Calculated properties

cubic Hf₃N₄ (space group I4̄3d), Mn-on-Hf substitution, 8.33% Mn-doped | r²SCAN (remark: doubtful: the moment doesn't fit the electron count, so bands are partly filled on this k-mesh) | total spin magnetic moment of the cell 3.931 μB | maximum local spin moment 3.650 μB